DFT results

With DFT (r2SCAN), we obtain for Mg3RhAu2In3 [P-62m, #189] an avg. Bader vol. (Mg) of 6.5 Å3, an avg. Bader vol. (Rh) of 24.1 Å3, an avg. Bader vol. (Au) of 31.6 Å3 and an avg. Bader vol. (In) of 22.4 Å3.

Calculations on Sr2Ag9In3 [Cmcm, #63] with DFT (r2SCAN) yield an avg. Bader vol. (Sr) of 19.6 Å3, an avg. Bader vol. (Ag) of 21.9 Å3 and an avg. Bader vol. (In) of 22.6 Å3.